Computed values

Compound, Symmetry, Case, Theory, Net spin on the atom (in its Voronoi cell) [electrons]
monoclinic HfO2, P21/c, "C on O's site next to Mg on Hf's site, charge +1, spin 1/2, on the O site with 3 Hf at a mean 2.08 Å, about C1 symmetry, nucleus: Hf with 7 O at 2.01 to 2.27 Å and 1 C at 2.66 Å, 2.66 Å from the atom with the most spin", PBEsol on HSE06 geometries, 0.012